Computed values

Task: estimate the transition-state theory on r2SCAN+rVV10 (no better than guessing on published processes) result for the initial uptake of (1-ethyl-1,4-cyclohexadiene)(ethylbenzene)ruthenium after the inhibitor butanethiol (100 Pa; a layer with a one-molecule gap in each cell wherever it stays) on bare TiN(100) against amorphous SiO2 terminated by 4.1 OH per nm² (precursor pressure of 10 Pa) (remark: this method missed its lab check on sticking probabilities; first steps on ideal surfaces, not a film's selectivity; one patch of a glass that a learned potential made; the limits are for a further step that takes 1 s or no time; the reference surface relaxed to a lower form; the slab has a lower form; this approach missed its lab check on selectivity; uptake on SiO2 is rough; uptake on TiN(100) may be too low).
Answer: lower limit of log10 of the uptake rate on TiN(100) over that on SiO2 (150 °C) -48.9, lower limit of log10 of the uptake rate on TiN(100) over that on SiO2 (250 °C) -40.3, lower limit of log10 of the uptake rate on TiN(100) over that on SiO2 (350 °C) -33.9, upper limit of log10 of the uptake rate on TiN(100) over that on SiO2 (150 °C) -44.5, upper limit of log10 of the uptake rate on TiN(100) over that on SiO2 (250 °C) -33.1 and upper limit of log10 of the uptake rate on TiN(100) over that on SiO2 (350 °C) -26.4